| Formula | Space group | Case | Functional | Remark | Result |
|---|---|---|---|---|---|
| 4H-silicon carbide | - | silicon-on-carbon antisite paired with interstitial hydrogen, on the quasi-cubic site of C, net spin 1 μB at charge 0 and 0 μB at charge -1, in a metastable form at charge 0 | DD-r2SCAN | one charge is never the lowest (negative U); such values missed their lab check | emission width at 0 K (electron capture at charge 0) 0.39 eV; emission width at 0 K (hole capture at charge -1) 0.35 eV |
| wurtzite aluminum nitride | - | boron dopant on an aluminum site paired with a nitrogen-site vacancy, net spin 1 μB at charge -2 and 0 μB at charge -3, in a metastable form at charge -2 | HSE06 hybrid DFT | it has rearranged away from the named sites; one charge is never the lowest (negative U); the same atoms are lower as another defect; such values missed their lab check | emission width at 0 K (hole capture at charge -3) 0.51 eV |
| diamond cubic silicon | - | platinum at a substitutional site paired with tellurium at a substitutional site, net spin 1 μB at charge +1 and 0 μB at charge 0 | r2SCAN meta-GGA | the spin is unsure; such values missed their lab check | emission width at 0 K (electron capture at charge +1) 0.08 eV; emission width at 0 K (hole capture at charge 0) 0.10 eV |
| C | Fd-3m | Sc on C's site, net spin 0 μB at charge +1 and 1 μB at charge 0 | r2SCAN meta-GGA | the spin is unsure; may be a broken-symmetry spin state; such values missed their lab check | emission width at 0 K (electron capture at charge +1) 0.14 eV; emission width at 0 K (hole capture at charge 0) 0.11 eV |
| wurtzite GaN | P63mc | Fe on Ga's site next to a vacancy of N, net spin 5 μB at charge +3 and 4 μB at charge +2, in a metastable form at charge +3 | DD-r2SCAN | such values missed their lab check | emission width at 0 K (electron capture at charge +3) 0.33 eV |